According to DD-RSH-CAM, interstitial Ru in Dy2O3 in Ia-3 has a nearest-neighbour Ru–O distance, charge state 0 of 2.38 Å and a nearest-neighbour Ru–O distance, charge state -2 of 1.99 Å.